DFT results

low-density a-InGaZnO4 model with ρ = 5.53 g·cm⁻³, O atom (bonded to 1 In, 1 Ga and 2 Zn at 1.90 to 2.24 Å), non-defective cell, melt-quench realization 6; HSE06 on r²SCAN geometries (remark: such values missed their lab check; a learned potential made the glass); ¹⁷O quadrupolar coupling constant C_Q 2.79 MHz